Compound; Space group; System; Theory; Remark; Result
CoAg2Cu; Pmm2; at 12 GPa; WC; -; magnetic moment 0.38 μB per atom
W2SSe3; P-6m2; P-6m2 chemical order, 15% hetero-pairs; vdW-DF-C09; -; calculated band gap 0.66 eV
Ge2MoCrS6; -; nanosheet; DFT (PBEsol); not the ground state; calculated band gap 0.00 eV
NbSe2; -; sheet, -0.75% biaxial strain in its plane; WC; -; density of states within about 0.2 eV of the Fermi level 0.860 states/eV per atom